First-principles data

Task: estimate the DFT (r2SCAN) result for the (100) surface of RuSbAs (P21/c) (10.8 Å film).
Answer: mean nearest-neighbour distance 2.479 angstrom, film thickness t from the outermost nuclear positions 9.018 angstrom and shortest interatomic distance 2.371 angstrom

Task: estimate the DFT (r2SCAN) result for a (0 0 1) slab of UMoC2 (Pnma, no. 62) (film 11.0 angstroms in thickness).
Answer: mean nearest-neighbour distance 2.134 angstrom, film thickness t from the outermost nuclear positions 10.30 angstrom and shortest interatomic distance 1.972 angstrom

Task: estimate the DFT (r2SCAN) result for the (001) surface of NiSeS (P213) (11.3 Å film).
Answer: mean nearest-neighbour distance 2.282 angstrom, film thickness t from the outermost nuclear positions 10.27 angstrom and shortest interatomic distance 2.253 angstrom

Q: What does DFT (r2SCAN) give for a (1 0 0) slab of Au8ZnAl2 (P-1, no. 2) (film 9.0 angstroms in thickness)?
A: The mean nearest-neighbour distance is 2.551 angstrom, the film thickness t from the outermost nuclear positions is 7.144 angstrom and the shortest interatomic distance is 2.520 angstrom.

Q: What does DFT (r2SCAN) give for a (11-20) slab of Pt2PdGe4 (R-3m, no. 166) (film 9.9 angstroms in thickness)?
A: The mean nearest-neighbour distance is 2.486 angstrom, the film thickness t from the outermost nuclear positions is 8.368 angstrom and the shortest interatomic distance is 2.410 angstrom.

Task: estimate the DFT (PBEsol) result for a (0 1 0) slab of Na3HoCl6 (P21/c, no. 14) (film 3.6 angstroms in thickness).
Answer: mean nearest-neighbour distance 2.553 angstrom, film thickness t from the outermost nuclear positions 2.782 angstrom and shortest interatomic distance 2.508 angstrom

Q: What does DFT (r2SCAN) give for a (1 0 0) slab of Ti7Rh (Immm, no. 71) (film 6.1 angstroms in thickness)?
A: The mean nearest-neighbour distance is 2.606 angstrom, the film thickness t from the outermost nuclear positions is 4.488 angstrom and the shortest interatomic distance is 2.443 angstrom.

Task: estimate the hybrid DFT (HSE06) result for a (1 0 0) slab of Ba2CdAsBi (Cmc21, no. 36) (film 7.1 angstroms in thickness).
Answer: mean nearest-neighbour distance 2.971 angstrom, film thickness t from the outermost nuclear positions 5.277 angstrom and shortest interatomic distance 2.597 angstrom

Task: estimate the HSE06+D3 result for a two-dimensional (2D) nanosheet of InSnSe3 (P-31m, no. 162) (2-layer slab).
Answer: mean nearest-neighbour distance 2.593 angstrom, thickness d from the bottommost to the topmost atom 10.75 angstrom and average interlayer spacing 7.154 angstrom

Q: What does DFT (r2SCAN) give for a (0 1 0) slab of ordered InP0.5Sb0.5 (P21/m, no. 11) (film 8.3 angstroms in thickness)?
A: The mean nearest-neighbour distance is 2.718 angstrom, the film thickness t from the outermost nuclear positions is 6.144 angstrom and the shortest interatomic distance is 2.577 angstrom.

Q: What does DFT (r2SCAN) give for the (0001) surface of Ca2Pd6Sn (P-3m1) (17.9 Å film)?
A: The mean nearest-neighbour distance is 2.683 angstrom, the film thickness t from the outermost nuclear positions is 15.87 angstrom and the shortest interatomic distance is 2.573 angstrom.

Q: What does DFT (PBEsol) give for a (110)-cut slab of SnSe (~8 Å thick, outermost Se replaced by Te)?
A: The mean nearest-neighbour distance is 2.883 angstrom, the thickness d from the bottommost to the topmost atom is 6.815 angstrom and the nearest-neighbour separation between a substitutional atom and the host film is 2.974 angstrom.

Task: estimate the DFT (r2SCAN) result for a (0 1 0) slab of PtNiCu3 (Imm2, no. 44) (film 5.3 angstroms in thickness).
Answer: mean nearest-neighbour distance 2.479 angstrom, film thickness t from the outermost nuclear positions 3.750 angstrom and shortest interatomic distance 2.447 angstrom

Task: estimate the DFT (r2SCAN) result for a (1 1 0) slab of RuCuZn2 (Fm-3m, no. 225) (film 8.3 angstroms in thickness).
Answer: mean nearest-neighbour distance 2.532 angstrom, film thickness t from the outermost nuclear positions 6.623 angstrom and shortest interatomic distance 2.512 angstrom

Task: estimate the DFT (r2SCAN) result for a (1 1 0) slab of HfPdZn4 (P4/mmm, no. 123) (film 10.6 angstroms in thickness).
Answer: mean nearest-neighbour distance 2.647 angstrom, film thickness t from the outermost nuclear positions 8.799 angstrom and shortest interatomic distance 2.579 angstrom

Q: What does DFT (r2SCAN) give for a (0 0 1) slab of Ti5Ir6Zn (Immm, no. 71) (film 18.5 angstroms in thickness)?
A: The mean nearest-neighbour distance is 2.615 angstrom, the film thickness t from the outermost nuclear positions is 17.14 angstrom and the shortest interatomic distance is 2.489 angstrom.